4H-silicon carbide, complex formed by a Cl atom occupying a C lattice site and a Ti atom occupying a Si lattice site (Cl_{C}–Ti_{Si}), 4H polytype, charge +1, spin 1, on the quasi-cubic site of C and the quasi-cubic site of Si, about Cs symmetry, nucleus: Si with 3 C at 1.83 to 1.84 Å and 2 Si at 2.61 to 2.62 Å, 4.14 Å from the atom with the most spin by DFT-HSE06 (remark: the ground state is unsure; the isotropic part lacks core polarization) -> principal ²⁹Si hyperfine value (smallest in size) -37.9 MHz, principal ²⁹Si hyperfine value (middle in size) -38.1 MHz, principal ²⁹Si hyperfine value (largest in size) -118 MHz
silicon-I, complex formed by a Bi substitutional and a C substitutional (Bi_{Si}–C_{Si}), charge 0, spin 1/2, about C3v symmetry, nucleus: Si with 4 Si at 2.35 to 2.36 Å, 9.35 Å from the atom with the most spin, mean of 3 alike by DFT-HSE06 (remark: rough, as it's sensitive to the k-mesh; the isotropic part lacks core polarization) -> principal ²⁹Si hyperfine value (smallest in size) -11.0 MHz, principal ²⁹Si hyperfine value (middle in size) -11.2 MHz, principal ²⁹Si hyperfine value (largest in size) -11.5 MHz